| formula | symmetry | system | theory | remark | result |
|---|---|---|---|---|---|
| Zr2TaGe6 | C222 | - | MS-B86bl | - | density of states within about 0.4 eV of the Fermi level 0.321 states/eV per atom |
| Cu3AsS4 | I-42m | Ga substituting for Cu (site 1 of 2), 1 in 12 | DFT-PBEsol | - | substitution energy -0.21 eV |
| L1₂-ordered Pt3Ag | - | Ir-for-Pt substitution, 1/24 substitution | DFT-r2SCAN | - | substitution energy 0.74 eV |
| BaPtGaSn2 | I4mm | K substituting for Ba, 1 in 5 | DFT-r2SCAN | - | density of states within about 0.4 eV of the Fermi level 0.379 states/eV per atom |
| Ag1 Cl3 Co1 | Cmc21 | two-dimensional structure, 1-layer-thick film | HSE06+D3 | not the ground state | calculated band gap 3.41 eV |
| Si6 Sn1 | C2/m | neutral native Si interstitial, 42-atom supercell, Sn-rich conditions | BEEF-vdW | doubtful: it includes the strain energy of another functional's geometry | defect formation energy 3.45 eV |
| Al1 Cu1 Ti1 | Amm2 | neutral Cu-on-Ti antisite (next to 5 Al, 7 Cu and 4 Ti), vs. pure elements, 36 atoms/cell | DFT-HSE06 | doubtful: it includes the strain energy of another functional's geometry | defect formation energy 1.21 eV |
| MgPb3S4 | C2/m | - | DFT-PBEsol | - | lattice constant a 6.967 Å; lattice constant b 4.032 Å; lattice constant c 26.97 Å |
| Au6 Ca2 Sb1(10-10) slab | P-3m1 | 5.5 Å thick | HISS | doubtful: it includes the strain energy of another functional's geometry | surface energy 0.78 J/m² |
| Ga8NAs7 | R3 | neutral Ga vacancy (site 3 of 4), 32-atom cell, from the pure elements | DFT (LDA) | doubtful: it includes the strain energy of another functional's geometry | defect formation energy 1.80 eV |
| Sn7Si5 | Pm | neutral Sn-on-Si antisite (site 4 of 5), 24-atom cell, Si-rich | optB86b-vdW | doubtful: it includes the strain energy of another functional's geometry | defect formation energy -0.32 eV |
| PbSn2Te3 | Immm | neutral Pb vacancy, 30-atom cell, from the pure elements | DFT-HSE06 | doubtful: it includes the strain energy of another functional's geometry | defect formation energy 1.42 eV |
| Bi1 Ni1 Sn1(11-20) slab | R-3m | 6.4 Å thick | DFT-PBEsol | - | work function 4.52 eV |
| C5 Hf3 Zr2 | I4/mmm | - | DFT-PBEsol | - | density of states within about 0.4 eV of the Fermi level 0.152 states/eV per atom |
| Al2 Fe1 Sc1 | P4/mmm | - | PET-OMat-S (machine-learned potential) | doubtful: it relaxed to a cell whose proportions differ from the given one's by over 8% | lowest optical phonon at the zone centre (negative if imaginary) 171.4 cm⁻¹ |
| Ag2 Ni10 Sb3 Zn1 | Pmm2 | dopants close together | DFT-PBEsol | - | density of states within about 0.4 eV of the Fermi level 0.796 states/eV per atom; interaction energy of the pair (negative for attraction) -0.691 eV |
| Mg2 Pt5 Sb1 | Pbam | neutral He interstitial, vs. pure elements, 32 atoms/cell | BEEF-vdW | doubtful: it includes the strain energy of another functional's geometry | defect formation energy 3.61 eV |
| Sc3FeRu2Si3 | Amm2 | - | DFT-PBEsol | - | density of states within about 0.4 eV of the Fermi level 0.421 states/eV per atom; spin polarisation near the Fermi level -2.80 %; largest spin moment on one atom 0.526 μB; energy of mixing from ScRuSi and ScFeSi in the P-62m structure -0.028 meV/atom |
| Ag1 Ba1 Ge2 Mg1(100) slab | I-4m2 | 9.0 Å thick | HISS+SOC | doubtful: it includes the strain energy of another functional's geometry | surface energy 0.90 J/m² |
| CrAl2 | I41/amd | (001) surface, 11.5 Å film | DFT-r2SCAN | - | surface energy 1.47 J/m² |
| Cu1 La2 Si2 | C2/m | Ga-for-Si substitution (3-fold site), 1/12 substitution | DFT-HSE06 | - | substitution energy 0.41 eV |
| Ag1 Mg1 Sr1 | Pnma | - | HSEsol | - | density of states within about 0.4 eV of the Fermi level 0.444 states/eV per atom |
| L21 HfCo2Ga | - | neutral vacant Ga site, supercell of 32 atoms | DFT-PBEsol | - | density of states within about 0.4 eV of the Fermi level 0.619 states/eV per atom; spin polarisation near the Fermi level 23.57 %; net spin moment of the cell 4.518 μB; largest spin moment on one atom 0.363 μB |
| Sc1 Zn4 Zr5(110) slab | P4/mmm | 9.2 Å thick | HISS | doubtful: it includes the strain energy of another functional's geometry | surface energy 1.73 J/m² |
| B1 La1 Ni4 | P6/mmm | C-for-B substitution, 1/6 substitution | DFT-HSE06 | - | density of states within about 0.4 eV of the Fermi level 0.362 states/eV per atom |
| Au1 Na1 O2 | Cmcm | Ni-for-Au substitution, 1/8 substitution | DFT-HSE06 | - | calculated gap between filled and empty levels 2.211 eV; net spin moment of the cell 1 μB; largest spin moment on one atom 0.831 μB |
| Co2FeAl | Fm-3m | Ge substituting for Al, 1 in 8 | DFT-PBEsol | doubtful | density of states within about 0.4 eV of the Fermi level 0.505 states/eV per atom; spin polarisation near the Fermi level -17.41 % |
| In2 O6 Si1 Zn1 | R-3 | - | DD-RSH-CAM | - | calculated widest gap near the Fermi level 4.490 eV; calculated gap between filled and empty levels 4.490 eV |
| Cu1 Hf1 Rh2 | P4/mmm | neutral O interstitial, supercell of 32 atoms | DFT-r2SCAN | - | density of states within about 0.4 eV of the Fermi level 0.702 states/eV per atom |
| Al3 Au4 Sr2 Zn1 | P-4m2 | Ag-for-Au substitution (site 2 of 3), doped with 25% silver | DFT-r2SCAN | - | lattice constant a 4.534 Å; lattice constant c 10.40 Å; mean distance from the doped site to its 4 nearest neighbours 2.620 Å; change in volume per atom 0.331 % |
| Al4 Mo1 | Cm | Ge-for-Al substitution (site 1 of 7), 1/24 substitution | DFT-HSE06 | - | substitution energy 0.22 eV |
| Hf2Se3Te | P3m1 | - | rVV10 | - | density of states within about 0.4 eV of the Fermi level 0.191 states/eV per atom |